Computed values

Within MACE-MPA-0 (machine-learned potential), Cd2CaP2 (P-3m1, trigonal) ([11-20] axis strained uniaxially by -0.8%) is found to have a strain energy of 0.391 meV per atom and an applied uniaxial stress (σ > 0 for tension) of -0.679 GPa.
ZnMg2O3 (C2/m, monoclinic) (biaxially strained by -2% in the (010) plane) was studied in PET-OMAD-S (machine-learned potential), where its strain energy equals 9.054 meV per atom and its average in-plane stress (tensile positive) equals -7.710 GPa.